Calculations on tricarbonyl(trimethylenemethane)ruthenium adsorbed on a full inhibitor layer of butanal (bound by butanal → C4H7O* + ½ H2; 5.9 per nm²) on clean Mo(110) (cell footprint 1.54 nm², gas pressure set to 10 Pa) with transition-state theory on rev-vdW-DF2//r2SCAN+rVV10 (remark: not checked against measurements; with estimated vibrations) yield a log10 of the equilibrium fractional coverage by the intact molecule, ignoring reactions (250 °C) of -10.9.
With transition-state theory on optB88-vdW//r2SCAN+rVV10, we obtain for RuO4 adsorbed on clean Ir(111) (cell footprint 1.02 nm², gas pressure set to 10 Pa) (remark: not checked against measurements; a lower, reacted state exists) a log10 of the equilibrium fractional coverage by the intact molecule, ignoring reactions (250 °C) of 0.0.
With transition-state theory on optB88-vdW//r2SCAN+rVV10, we obtain for tetrakis(dimethylamido)hafnium adsorbed on a full inhibitor layer of 1,2,4-triazole (bound by triazole + NH2* → C2H2N3* + NH3; 3.4 per nm²), less one molecule per cell, on amorphous Si₃N₄ surface with 4.3 NH₂ nm⁻² and 4.3 NH nm⁻² (cell footprint 1.16 nm², gas pressure set to 10 Pa) (remark: not checked against measurements; one patch of a glass that a learned potential made; the slab has a lower form; with estimated vibrations) a log10 of the equilibrium fractional coverage by the intact molecule, ignoring reactions (250 °C) of -5.0.
Calculations on tricarbonyl(trimethylenemethane)ruthenium adsorbed on a full inhibitor layer of ethanol (bound by EtOH + OH* → C2H5O* + H2O; 5.4 per nm²) on amorphous Al₂O₃ with 7.2 OH/nm² (cell footprint 1.11 nm², gas pressure set to 10 Pa) with transition-state theory on r2SCAN+rVV10 (remark: not checked against measurements; one patch of a glass that a learned potential made; the slab has a lower form; with estimated vibrations) yield a log10 of the equilibrium fractional coverage by the intact molecule, ignoring reactions (250 °C) of -9.0.
Calculations on bis(ethylcyclopentadienyl)ruthenium adsorbed on a full inhibitor layer of 1,2,4-triazole (bound by triazole + OH* → C2H2N3* + H2O; 3.4 per nm²) on amorphous SiO₂ with 4.1 OH/nm² (cell footprint 1.45 nm², gas pressure set to 10 Pa) with transition-state theory on HSE06-D3(BJ)//r2SCAN+rVV10 (remark: not checked against measurements; one patch of a glass that a learned potential made; the slab has a lower form; with estimated vibrations) yield a log10 of the equilibrium fractional coverage by the intact molecule, ignoring reactions (250 °C) of -7.2.
With transition-state theory on rev-vdW-DF2//r2SCAN+rVV10, we obtain for tetrakis(ethylmethylamido)hafnium adsorbed on a full inhibitor layer of butanethiol (bound by BuSH → C4H9* + S* + ½ H2; 2.7 per nm²) on clean W(110) (cell footprint 1.48 nm², gas pressure set to 10 Pa) (remark: not checked against measurements; its electronic state is in doubt; with estimated vibrations) a log10 of the equilibrium fractional coverage by the intact molecule, ignoring reactions (250 °C) of -8.1.
With transition-state theory on r2SCAN+rVV10, we obtain for HfCl4 adsorbed on a full inhibitor layer of 1-hexyne (bound by BuCCH → C6H9* + ½ H2; 6.1 per nm²), less one molecule per cell, on clean Cu(111) (cell footprint 1.48 nm², gas pressure set to 10 Pa) (remark: not checked against measurements; the adsorbed precursor has a lower state, perhaps behind a barrier; with estimated vibrations) a log10 of the equilibrium fractional coverage by the intact molecule, ignoring reactions (250 °C) of -8.2.
With transition-state theory on r2SCAN+rVV10, we obtain for TiCl4 adsorbed on TiN(111) terminated by a full O overlayer where the next N plane would sit, with one H per three O (cell footprint 0.93 nm², gas pressure set to 10 Pa) (remark: not checked against measurements) a log10 of the equilibrium fractional coverage by the intact molecule, ignoring reactions (250 °C) of -5.1.
Calculations on (cyclopentadienyl)tris(dimethylamido)hafnium adsorbed on a full inhibitor layer of isopropanol (bound by iPrOH → C3H7O* + ½ H2; 3.8 per nm²), less one molecule per cell, on clean Ru(0001) (cell footprint 1.57 nm², gas pressure set to 10 Pa) with transition-state theory on rev-vdW-DF2//r2SCAN+rVV10 (remark: not checked against measurements; with estimated vibrations) yield a log10 of the equilibrium fractional coverage by the intact molecule, ignoring reactions (250 °C) of -8.4.
Calculations on HfCl4 adsorbed on a full inhibitor layer of butanethiol (bound by BuSH + OH* → C4H9S* + H2O; 4.1 per nm²) on a-MoO₃ with 4.1 OH/nm² (Mo native oxide model) (cell footprint 1.46 nm², gas pressure set to 10 Pa) with transition-state theory on HSE06-D3(BJ)//r2SCAN+rVV10 (remark: not checked against measurements; one patch of a glass that a learned potential made; with estimated vibrations) yield a log10 of the equilibrium fractional coverage by the intact molecule, ignoring reactions (250 °C) of -9.6.
With transition-state theory on optB88-vdW//r2SCAN+rVV10, we obtain for MoCl5 adsorbed on a full inhibitor layer of (dimethylamino)trimethylsilane (bound by SiMe3(NMe2) + H* → SiC3H9* + C2H7N; 2.7 per nm²), less one molecule per cell, on a-WO₃ with 4.1 OH/nm² (W native oxide model) (cell footprint 1.46 nm², gas pressure set to 10 Pa) (remark: not checked against measurements; one patch of a glass that a learned potential made; with estimated vibrations) a log10 of the equilibrium fractional coverage by the intact molecule, ignoring reactions (400 °C) of -6.5.
With transition-state theory on rev-vdW-DF2//r2SCAN+rVV10, we obtain for MoCl5 adsorbed on amorphous HfO₂ with 6.7 OH/nm² (cell footprint 1.19 nm², gas pressure set to 10 Pa) (remark: not checked against measurements; includes a rearrangement of the surface; one patch of a glass that a learned potential made) a log10 of the equilibrium fractional coverage by the intact molecule, ignoring reactions (250 °C) of 0.0.
Calculations on H2O adsorbed on a full inhibitor layer of acetylacetone (enol) (bound by Hacac + OH* → C5H7O2* + H2O; 2.8 per nm²) on Cu₂O(100) with 5.6 bridging OH per 100 Å² (model for the native oxide on copper) (cell footprint 1.43 nm², gas pressure set to 10 Pa) with transition-state theory on rev-vdW-DF2//r2SCAN+rVV10 (remark: r2SCAN+rVV10 missed its lab check on layers' densities and losses) yield a log10 of the equilibrium fractional coverage by the intact molecule, ignoring reactions (250 °C) of -8.4.
Calculations on bis(ethylcyclopentadienyl)ruthenium adsorbed on a full inhibitor layer of butylphosphonic acid (bound by BuPO3H2 + OH* → PC4H10O3* + H2O; 3.4 per nm²) on amorphous TiO2 with 4.1 OH per nm² (1.46 nm² cell, gas at 10 Pa) with transition-state theory on r2SCAN+rVV10 (remark: not checked against measurements; one patch of a glass that a learned potential made; with estimated vibrations) yield a log10 of the equilibrium fractional coverage by the intact molecule, ignoring reactions (250 °C) of -6.6.
Calculations on methylsilane adsorbed on clean Si(100)-p(2×2) with buckled dimers (cell footprint 1.18 nm², gas pressure set to 10 Pa) with transition-state theory on HSE06-D3(BJ)//r2SCAN+rVV10 (remark: not checked against measurements) yield a log10 of the equilibrium fractional coverage by the intact molecule, ignoring reactions (250 °C) of -4.9.
With transition-state theory on ωB97M-V//r2SCAN+rVV10, we obtain for tetrakis(dimethylamido)hafnium adsorbed on a full inhibitor layer of trimethoxy(propyl)silane (bound by Si(nPr)(OMe)3 + H* → SiC5H13O2* + CH4O; 1.6 per nm²) on amorphous Ta2O5 with 4.7 OH per nm² (1.27 nm² cell, gas at 10 Pa) (remark: not checked against measurements; one patch of a glass that a learned potential made; the slab has a lower form; with estimated vibrations) a log10 of the equilibrium fractional coverage by the intact molecule, ignoring reactions (250 °C) of -6.7.